Simulation summary

[DSH] zincblende BeS, -1% (110) biaxial strain: computed Eg = 4.51 eV [measured: unstrained BeS (F-43m): band gap = 5.5 eV]